First-principles data

Calculations on a Co_Ta center (10-fold site) in SiTa₂ (No. 62) (substitution level 1/16) with HSE06 yield a ΔE_sub of 1.00 eV.

Calculations on a Cr_Ti center (site 1 of 2) in HfN₄NbTi₂ (No. 99) (substitution level 1/8) with PET-OMat-S (machine-learned potential) yield a ΔE_sub of 2.88 eV.

With LDA, we obtain for a Ca_Ti center in Te₄TiZr (No. 10) (substitution level 1/4) a ΔE_sub of -0.22 eV.

Calculations on a Ge_Al center in AlPdPt₂ (No. 69) (substitution level 1/8) with PBEsol yield a ΔE_sub of 1.11 eV.

Calculations on As substituting for Se in rock-salt SnSe (Fm-3m) (1 in 16) with LDA (remark: doubtful) yield a ΔE_sub of 0.78 eV.

Calculations on a N_C center in B₂CLaPt₂ (No. 139) (substitution level 1/5) with PET-OMat-S (machine-learned potential) yield a ΔE_sub of -1.91 eV.

With MACE-MPA-0 (machine-learned potential), we obtain for Cu substituting for Al in B20 PtAl (P213) (1 in 16) a ΔE_sub of 1.39 eV.

With mBEEF, we obtain for a Lu_W center in wolframite-type MgO₄W (No. 13) (substitution level 1/8) (remark: doubtful: it includes the strain energy of another functional's geometry) a ΔE_sub of 3.58 eV.

With r2SCAN+rVV10, we obtain for Cd substituting for In (next to 2 As and 2 P) in In3Ga2P4As (I-4m2) (1 in 9) a ΔE_sub of 1.04 eV.

With PBEsol, we obtain for a Li_Ag center in AgAl₄Ga₃Sr₂ (No. 115) (substitution level 1/4) a ΔE_sub of 0.27 eV.

With r²SCAN, we obtain for an As_S center in OSU (No. 129) (substitution level 1/8) a ΔE_sub of 2.54 eV.

Calculations on an As_S center (site 1 of 4) in CdHgSSe (No. 8) (substitution level 1/8) with vdW-DF-cx (remark: doubtful: it includes the strain energy of another functional's geometry) yield a ΔE_sub of 1.93 eV.

With r²SCAN, we obtain for Ge substituting for Ga (next to 6 Ga, 3 Rh, 4 Ru and 1 Sc) in ScRu2RhGa4 (R-3m) (1 in 16) a ΔE_sub of 0.48 eV.

Calculations on Cd substituting for Ga in Mg4RhGa (I4/mcm) (1 in 4) with SevenNet-0 (machine-learned potential) yield a ΔE_sub of 0.40 eV.

Calculations on a Se_I center in CaCl₂Cs₂I₂ (No. 139) (substitution level 1/10) with r²SCAN yield a ΔE_sub of 2.57 eV.

Calculations on a Ge_O center (site 1 of 2) in trirutile O₆Ta₂Zn (substitution level 1/24) with LDA (remark: doubtful: it includes the strain energy of another functional's geometry) yield a ΔE_sub of 8.74 eV.